DFT-LDA run on SnIn₃Au₂Pd₂ (space group Amm2, No. 38) finished: formation energy = -0.35 eV per atom
PW91 run on W₂C (space group Pbcn, No. 60) (remark: doubtful: it includes the strain energy of another functional's geometry) finished: formation energy = -0.07 eV per atom; vs experimental value: W2C (phase not stated): formation enthalpy = -26 kJ/mol, or -0.0898 eV/atom (298 K)
TPSS run on wurtzite ZnS (space group P6₃mc, No. 186) finished: formation energy = -0.77 eV per atom; vs experimental value: ZnS (phase not stated): formation enthalpy = -205.3 kJ/mol (298 K)
SevenNet-l3i5 (machine-learned potential) run on BiNO4 (space group I41/amd) finished: formation energy = -0.32 eV per atom
DFT (PBE) run on GaCoFe₂ (space group P4/mmm, No. 123) finished: formation energy = -0.12 eV per atom
DFT (r2SCAN) run on Pb₂F₃Cl (space group R3m, No. 160) (remark: doubtful: it includes the strain energy of another functional's geometry) finished: formation energy = -2.24 eV per atom
vdW-DF run on ordered Sn₀.₄Ge₀.₆Se (space group C2/m, No. 12) finished: formation energy = -0.38 eV per atom
DFT (PBEsol) run on Ni₃Co₄TaSi₄ (space group Pm, No. 6) finished: formation energy = -0.49 eV per atom
SCAN run on GaB₃N₂As₂ (space group R3m, No. 160) (remark: doubtful: it includes the strain energy of another functional's geometry) finished: formation energy = -0.17 eV per atom
MACE-MPA-0+D3(BJ) (machine-learned potential) run on Sn₂CO₂ (space group I4̄m2, No. 119) finished: formation energy = -0.60 eV per atom
rVV10 run on Ga₂NBr (space group P3m1, No. 156) finished: formation energy = -0.29 eV per atom
SevenNet-l3i5 (machine-learned potential) run on PbSiGe₂ (space group P4̄m2, No. 115) finished: formation energy = 0.16 eV per atom
DFT (PBE) run on Sn₄O₇Te (space group Pmm2, No. 25) (remark: doubtful: it includes the strain energy of another functional's geometry) finished: formation energy = -1.28 eV per atom
DFT (r2SCAN) run on rock salt SiC (space group Fm3̄m, No. 225) (remark: doubtful) finished: formation energy = 0.47 eV per atom; vs experimental value: SiC (β, cubic, F-43m): formation enthalpy = -65.3 kJ/mol, or -0.338 eV/atom (298 K)
DFT-LDA run on Re₂W (space group Fmmm, No. 69) (remark: doubtful: it includes the strain energy of another functional's geometry) finished: formation energy = 0.20 eV per atom
DFT (PBE) run on α-PbO2-type GeO₂ finished: formation energy = -1.58 eV per atom; vs experimental value: GeO2 (phase not stated): formation enthalpy = -535 kJ/mol
DFT-LDA run on FeZnTe2 (space group R3m) (remark: not the ground state) finished: formation energy = 0.26 eV per atom
r2SCAN+D3(BJ)-ATM run on ZnCaCd₂Mg₂S₆ (space group Cm, No. 8) finished: formation energy = -1.37 eV per atom
DFT (PBE) run on TiHfScCuO₆ (space group R3, No. 146) finished: formation energy = -2.83 eV per atom
PET-OMat-S (machine-learned potential) run on ordered NiSi₀.₂₅Ge₀.₇₅ (space group Pm, No. 6) finished: formation energy = -0.33 eV per atom
DFT-LDA run on Sr2MnRePb4 (space group I-4m2) finished: formation energy = 0.16 eV per atom
DFT (PBE) run on SrNiBi4 (space group Pmma) finished: formation energy = -0.16 eV per atom
PW91 run on AlTaO4 (space group P-4m2) finished: formation energy = -2.82 eV per atom
DFT (PBE) run on ordered CuAl₀.₂₅Ga₀.₇₅O₂ (space group P3̄m1, No. 164) finished: formation energy = -1.50 eV per atom
DFT (PBE) run on LuAlO3 (space group C2/m) finished: formation energy = -3.12 eV per atom
r2SCAN+D3(BJ) run on TaWMo2S8 (space group Imm2) finished: formation energy = -1.10 eV per atom
PBE+D3(BJ) run on BiI (space group Pm3̄m, No. 221) finished: formation energy = -0.04 eV per atom; vs experimental value: BiI (C2/m): formation enthalpy = -13.33 kcal/mol (298 K)
MACE-MPA-0 (machine-learned potential) run on Pt₂Si (space group Fm3̄m, No. 225) finished: formation energy = -0.73 eV per atom; vs experimental value: Pt2Si (I4/mmm): formation enthalpy = -213 kJ/mol (298 K)
r2SCAN+rVV10 run on r-BN (space group R3m) finished: formation energy = -1.41 eV per atom; vs experimental value: formation enthalpy = -247.6 kJ/mol (r-BN (rhombohedral), 298 K, derived from measured w-BN to r-BN transformation enthalpy, transformation enthalpy calorimetry)
revTPSS run on antiperovskite Sc3InN (space group Pm-3m) (remark: doubtful: it includes the strain energy of another functional's geometry) finished: formation energy = -1.16 eV per atom
DFT (PBE) run on ordered Hf₀.₅Zr₀.₅NiSi₂ (space group Pm, No. 6) (remark: doubtful: it includes the strain energy of another functional's geometry) finished: formation energy = -0.59 eV per atom
DFT (PBEsol) run on rock salt NbC finished: formation energy = -0.65 eV per atom; vs experimental value: formation enthalpy = -138.9 kJ/mol (298 K)